compound & case & functional & remark & s-projected atomic spin population (PAW sphere) [electrons] & np↑ − np↓ within the atomic PAW sphere [electrons] & local d spin magnetization in the PAW sphere [electrons] \\
\hline
amorphous InGaZnO4 & Zn atom (neighbours O at 1.90, 1.99 and 2.12 Å; H at 1.76 Å; nearest metal Ga at 2.86 Å; 1.76 Å from the defect) at an O vacancy holding one H (charge 0; as H on metal; the missing O was bonded to 1 Ga and 2 Zn; nearest metals Ga at 1.9 Å, Zn at 1.9 Å, Zn at 2.2 Å, Zn at 3.4 Å and Ga at 3.8 Å) & HSE06 on r2SCAN geometries & a learned potential made the glass; it may ionize in a larger cell; this form is never the stable one in HSE06 & 0.008 & 0.009 & 0.005 \\
amorphous Ga-Zn oxide (Ga:Zn = 5:1) & Ga atom (neighbours O at 1.81, 1.84 and 1.86 Å; nearest metal Ga at 2.73 Å; 1.86 Å from the defect) with the most spin in its sphere at an O vacancy with one H 2.2 Å away (charge 0; as H on metal; the missing O was bonded to 2 Ga and 1 Zn; the metals nearest to the vacant site are Ga at 1.8 Å, Ga at 2.0 Å, Zn at 2.4 Å, Ga at 3.1 Å and Ga at 3.1 Å) & r²SCAN & a learned potential made the glass; this form is never the stable one in HSE06 & 0.051 & 0.090 & 0.017 \\